Compound & Space group & Functional & Result \\
\hline
InGa3BAs5 & R3m & PET-MAD-S 1.6 (machine-learned potential) & bulk modulus 69 GPa \\
tetragonal GeIn$_2$Te$_4$ & I-4, #82 & WC & hole mass (harmonic mean over directions) 0.569 m_e \\